Calculated properties

| crystal | space group | case | theory | result |
|---|---|---|---|---|
| RuAsO4 | I41md | - | OFR2 | density of states within about 0.4 eV of the Fermi level 0.384 states/eV per atom |
| triclinic Ge3Bi2Te6 | P1 | substitutional aluminum on the germanium site (site 3 of 3), site fraction 1/9 | rVV10 | lattice constant a 4.331 Å; lattice constant b 4.331 Å; lattice constant c 21.94 Å; mean distance from the doped site to its 3 nearest neighbours 2.852 Å; change in volume per atom -0.719 % |
| monoclinic Sc5YP6 | C2/m | (010) surface plane, 5.6 Å thick film | N12 | calculated band gap 0.0 eV |
| rhombohedral Al3PtWNb | R3m | - | DFT (r2SCAN) | bulk modulus 197 GPa |